Simulation summary

formula, system, theory, remark, shortest F–Hf bond [Å], longest F-Hf bond distance [Å]
monoclinic HfO2 (-111) surface after fluorination (18.3 × 10¹⁴ F atoms/cm²), "surface F atom (bonded to 2 Hf; 1.1 Å below the adsorbate-free surface's top heavy atom; one of 2 alike) beside intact adsorbed aniline, adsorbed at a surface density of 0.76 × 10¹⁴ per cm²", r2SCAN+rVV10, "the surface is metastable, as it has a lower form; a bond of the surface opens", 2.05, 2.14